Simulation summary

1. Ge4SeS3 [P-1, no. 2], chromium interstitial defect, atomically ordered alloy, each species in equilibrium with its pure elemental phase: rev-vdW-DF2 with HSE06 band edges (remark: a lower state may be missing; not checked against measurements) formation energy with Fermi level in mid gap 1.48 eV, most stable charge with Fermi level in mid gap 0.00 e